Calculated properties

second activated complex formed as water breaks the Si–N bond of Si(NH2)(OH)2-NH2 (a cluster mimicking silicon nitride) with the help of H3PO4 in an aqueous medium, 3 further explicit waters, etchant at 1 mol/L, associative path; at this point: 2 H transfers; ωB97M-V/SMD//B3LYP-D4; Si(central)–N(leaving) Wiberg index: 0.70; q_IAO(central Si): 1.83 e; q_IAO(leaving N): -0.99 e
beta-Ga2O3 [C2/m], Zr on Ga's site next to a vacancy of Ga, on the Ga site with 4 O neighbours at a mean 1.84 Å and the Ga site with 6 O neighbours at a mean 2.00 Å, net spin 1 μB at charge -1 and 0 μB at charge -2, in a metastable form at charge -1 and -2; HISS (remark: one charge is never the lowest (negative U); the host also self-traps holes; such barriers missed their lab check, and real ones can be far lower); E_b (Marcus), hole capture, q = -2: 0.33 eV
monoclinic HfO2 [P21/c], interstitial W, net spin 1 μB at charge +3 and 0 μB at charge +2; DD-r2SCAN; (3+/2+) level relative to the valence band maximum: 3.69 eV; (3+/2+) level's depth below the conduction band minimum: 2.89 eV
aqueous wet-etch step in which water, with help from NH3, breaks the Si-O bond of the low-k OSG model Si(CH3)2(OH)-OSiH3, extra explicit waters: 3, etchant: 1 M, mechanism: associative; ωB97M-V/SMD//B3LYP-D4 (remark: this method missed its lab check); Gibbs free energy of the reactant complex relative to the separated reactants at 25 °C: 28.2 kJ/mol; ΔG(separated reactants → intermediate adduct) at 25 °C: 81.0 kJ/mol; Gibbs energy of the Si–O cleavage transition state (TS2) at 25 °C measured from the reactants at infinite separation: 83.8 kJ/mol; G(product complex) − G(separated reactants) at 25 °C: 32.0 kJ/mol
gaseous POBr3, name: tribromooxophosphorus; binary-encounter-Bethe (BEB) theory on Hartree-Fock orbitals with an ωB97M-V threshold (remark: this method missed its lab check); maximum total electron-impact ionization cross section: 14.5 Å²
an extra Zr atom in amorphous Ni55W45, relaxed from the largest voids, mean over sites; r2SCAN (remark: not checked against measurements; a learned potential made the glass); solution energy relative to bulk Zr: -0.19 eV
cubic SrTiO3 (Pm-3m) containing 6.2×10²⁰ cm⁻³ substitutional Y on Sr sites (3.7% site fraction), periodically repeated neutral dopants, lattice constants fixed at the undoped r2SCAN values, no SOC; TASK on r2SCAN geometries (remark: the same calculation in HSE06 missed its lab check; forms that distort the whole host were lower); Fermi level position above the VBM: 2.882 eV; electron effective mass from the plasma frequency: 0.756 m0; unscreened free-carrier plasma energy: 1.06 eV
bond scission in SiH2I2* yielding SiHI2* + H* on Si-terminated TaSi2(10-12) after adsorption of an additional 11.8 Si atoms nm⁻², 1.53 nm² surface supercell; rev-vdW-DF2 (remark: this method missed its lab check on clean surfaces' barriers; it binds differently on the clean surface; the clean surface's value is doubtful); change in apparent activation energy relative to the clean surface, both measured from the gas phase: 0.90 eV
gaseous tetramethylsilane (SiMe4), C atom (bonded to 3 H and Si; one of 4 alike), isolated molecular species; all-electron r2SCAN ΔSCF on r2SCAN+rVV10 geometries; C 1s chemical shift referenced to the carbon atom bonded to 4 H in the free CH4 molecule: -1.11 eV
4H-SiC, complex formed by Sc incorporated on the Si sublattice and Sc incorporated on the Si sublattice, 4H polytype, charge -1, spin 1/2, on the quasi-cubic site of Si and the quasi-cubic site of Si, about C1 symmetry, nucleus: C with 4 Si at 1.87 to 1.90 Å, 2.85 Å from the atom with the most spin; HSE06; ¹³C Fermi contact term a: 15.5 MHz; dipolar part of the ¹³C hyperfine interaction, (A∥ − A_iso)/2: 7.18 MHz; net unpaired spin inside the atomic Voronoi polyhedron: 0.063 electrons; spin-up minus spin-down s occupation in the atom's PAW sphere: 0.003 electrons; net p-electron spin within the atom's projector augmented-wave sphere: 0.038 electrons
hydroxylated wurtzite ZnO(0001) with 5.6 bridging OH/nm², reaction O-H* + InCp → O-In* + CpH (first ligand exchange), surface cell area 1.08 nm²; RPBE//r2SCAN+rVV10 (remark: not checked against measurements; a bond of the adsorbed molecule has already changed; the polar slab has an unscreened field); precursor-state adsorption energy before reaction (negative = bound): -0.54 eV
the reaction Si3H8* → SiH3SiHSiH3* + H* on Si-terminated CoSi2(111) precovered with 1.3 iPr-amd per nm², 1.49 nm² cell, iPr-amd: N,N'-diisopropylacetamidinate; rev-vdW-DF2 (remark: not checked against measurements; an adsorbed state may be short-lived); reaction energy at infinite separation of the adsorbed species: -0.88 eV
α-cristobalite SiO2(101) with 4.9 single silanols per nm², reaction O-BF2* + H2O → O-BF(OH)* + HF (co-reactant's ligand exchange; following O-H* + BF3 → O-BF2* + HF; the grafted B is bonded to one O of the surface), 1.63 nm² cell; r2SCAN+rVV10; newly formed B–O bond distance in the final state: 1.36 Å; newly formed H–O bond distance in the final state: 0.96 Å
plasma-free ALD of Cu metal on Cu(111) with [CuI]3 and B2H6, doses: 10 Pa for 2 s then 100 Pa for 10 s, with 5 s purges; a mean-field microkinetic model on r2SCAN+rVV10//rev-vdW-DF2 (worse than guessing on published processes) (remark: this model missed its lab check; growth may be false or begin too cold, as the functionals may put it too far downhill; self-limited growth, with solid B favoured; not yet steady); net Cu GPC at 200 °C: 0.23 atoms/nm²
an extra Cl atom in amorphous Ir45Ta55, in one cell, at the highest saddle of the easiest endless path, with nearby atoms Ir 2.27, Ta 2.31, Ta 2.34, Ta 2.40, Ta 2.49, Ta 2.90 Å away, without zero-point energy; PBEsol on rescaled r2SCAN geometries (remark: not checked against measurements; a site's energy may be too low, if the glass itself settled; a most stable site has a host atom moved to another place, and a lower one may have been missed; for H in metallic glasses such barriers are mostly above the measured ones; a learned potential made the glass); diffusion activation energy E_D: 2.34 eV
the reaction CHCCHCHCCH* → CHCCHCHCC* + H* on Rh(100); rev-vdW-DF2 (remark: this method missed its lab check); forward activation barrier from the adsorbed reactant: 0.76 eV; TS energy vs. gas-phase reactant: -5.91 eV
SiH2I2 adsorbed on Si-terminated Mo5Si3(110); rev-vdW-DF2 (remark: some starts fell apart, so it may be short-lived); ΔE_ZPE,ads: -0.01 eV; net atoms-in-molecules (AIM) charge of the adsorbate: -0.45 e; ΔΦ upon adsorption (1 adsorbate per 1.01 nm²): -0.56 eV; highest-frequency harmonic mode of the adsorbate: 2110 cm^-1
ZrB2 [P6/mmm], interstitial Re (Re_i) diffusion; optB86b-vdW on r2SCAN geometries (remark: not checked against measurements; may not be converged with the cell's size); dissolution energy of Re at the rate-limiting saddle point (reference: bulk rhenium): 13.61 eV
aqueous HF2⁻ attack on the Si-H bond of the silicon native oxide model cluster Si(OSiH3)(SiH3)2-H in the presence of NH4⁺, reactants plus 3 explicit H2O, preformed etchant complex conc. 1 M, associative mechanism; ωB97M-V/SMD//B3LYP-D4 (remark: this method missed its lab check); Δ‡G at 25 °C (greatest increase from the reactants or any preceding local minimum): 63.7 kJ/mol; log10 of the Eyring rate constant per bond (s⁻¹) at 25 °C and 1 M preassociated etchant: 1.6
Cl in a subsurface interstitial site below the Si-terminated (021) surface of C49-TiSi2, axes a < c < b, 1.2 Cl atoms/nm², most stable site 2.37 to 4.73 Å deep; BEEF-vdW on rescaled rev-vdW-DF2 geometries (remark: the same calculation in rev-vdW-DF2 missed its lab check on pure metals; the real surface would probably be partly covered by its own adatoms; metastable, as a structure with a displaced host atom lies over 1 eV lower); chlorine incorporation energy for μ_Cl = E(HCl) − ½ E(H2) (gas-phase references, negative if exothermic): 6.73 eV; E_rel with respect to Cl_ads: 8.00 eV
amorphous multicomponent oxide with In, Ga and Zn cations in a mole ratio of 2:3:1, In atom (bonded to 5 O at 2.04 to 2.43 Å), sample 5, generated by quenching, no defect introduced; HSE06 on r2SCAN geometries (remark: such values missed their lab check, which had only other elements; a learned potential made the glass); C_Q (e²qQ/h) of ¹¹⁵In: 258 MHz
Sr- and W-codoped o-Hf0.5Zr0.5O2 (Pca2₁), Sr at 3.12% and W at 3.12% of the cation sublattice, 0 GPa, Hf15Zr15SrWO64 quasirandom supercell, single configuration, single domain, 1-axis on the long axis, 3-axis on the polarization vector as defined from cubic fluorite; r2SCAN (remark: not checked against measurements); e33: -1.66 C m⁻²; e31: -2.74 C m⁻²; e32: -1.86 C m⁻²; e15: -0.41 C m⁻²; e24: 0.67 C m⁻²
w-BeO:Zn with Zn at 4.17% of cation sites, zero stress, single Be46Zn2O48 SQS, homogeneous polarization switching via the nonpolar h-BN-like phase; r2SCAN+rVV10; volume per cation at the transition state: 16.37 Å3; c/a ratio at the saddle point: 1.896; computed band gap (at the transition state): 6.20 eV
monoclinic ZrO2 [P21/c], C on O's site next to Ta on Zr's site, charge 0, spin 1/2, on the O site with 4 Zr at a mean 2.21 Å, about C1 symmetry, nucleus: Zr with 6 O at 2.04 to 2.31 Å and 1 C at 2.25 Å, 2.25 Å from the atom with the most spin; DD-PBE0 on HSE06 geometries (remark: hardly checked against measurements for such a metal; this charge is never the stable one; the isotropic part lacks core polarization); ⁹¹Zr anisotropic hyperfine coupling constant b (A∥ = a + 2b): -6.06 MHz